Computed values

## KAuS₂O₈ (C2/c), conduction-band electrons
r2SCAN + spin-orbit coupling results
remark: The electrons are so heavy that they may hop rather than move in bands, which the calculation assumes
thermopower at 300 K for a doping level of 1e+18 cm⁻³: -766 μV K⁻¹
thermopower at 300 K for a doping level of 1e+19 cm⁻³: -567 μV K⁻¹
thermopower at 300 K for a doping level of 1e+20 cm⁻³: -369 μV K⁻¹
thermopower at 300 K for a doping level of 1e+21 cm⁻³: -172 μV K⁻¹

## hexagonal zinc thioindate (P3̄m1), p-type transport
HSE06 + spin-orbit coupling results
thermopower at 300 K for a doping level of 1e+18 cm⁻³: 674 μV K⁻¹
thermopower at 300 K for a doping level of 1e+19 cm⁻³: 475 μV K⁻¹
thermopower at 300 K for a doping level of 1e+20 cm⁻³: 276 μV K⁻¹
thermopower at 300 K for a doping level of 1e+21 cm⁻³: 75 μV K⁻¹

## CuKS (Pnma), conduction-band electrons
r2SCAN + spin-orbit coupling results
thermopower at 300 K for a doping level of 1e+18 cm⁻³: -450 μV K⁻¹
thermopower at 300 K for a doping level of 1e+19 cm⁻³: -256 μV K⁻¹
thermopower at 300 K for a doping level of 1e+20 cm⁻³: -95 μV K⁻¹
thermopower at 300 K for a doping level of 1e+21 cm⁻³: -33 μV K⁻¹

## Sb₈Se₃S₉ (P1̄), p-type transport
DFT-HSE06 results
thermopower at 300 K for a doping level of 1e+18 cm⁻³: 586 μV K⁻¹
thermopower at 300 K for a doping level of 1e+19 cm⁻³: 388 μV K⁻¹
thermopower at 300 K for a doping level of 1e+20 cm⁻³: 198 μV K⁻¹
thermopower at 300 K for a doping level of 1e+21 cm⁻³: 64 μV K⁻¹